Compound & Symmetry & Method & Remark & Result \\
\hline
Th$_{5}$Sc$_{2}$Ir$_{3}$ & No. 127 & r2SCAN & - & highest Γ-point phonon frequency without LO–TO splitting 162 cm-1; lowest optical phonon frequency 30 cm-1; in-phase vibration frequency of Sc and its periodic replicas 135 cm-1 \\
BaAl$_{2}$Si$_{2}$ & No. 62 & PBEsol, quasi-harmonic to first order & - & PBEsol coefficient of linear thermal expansion (CLTE) at 300 K, averaged over the three axes 10.6 10⁻⁶/K; DFT-PBEsol average linear TEC in the range 300–1000 K 11.4 10⁻⁶/K; PBEsol Grüneisen parameter γ at 300 K 1.17; (∂P/∂T)_V at 300 K from PBEsol 1.90 MPa/K \\
MgIn$_{2}$Si$_{2}$O$_{8}$ & No. 14 & r2SCAN & or more & highest hole effective mass in any crystal direction 50 mₑ \\
CsZnSbTe3 & Cmcm & r²SCAN+rVV10 & - & quasi-static Q$_{LSPR}$ (−ε$_{1}$/ε$_{2}$) at 633 nm 0.00; 633 nm reflectivity 42 %; light transmittance τ$_{v}$ of a layer of thickness 10 nm under daylight illumination 35 %; polarised reflectance contrast ΔR at 633 nm 14 points \\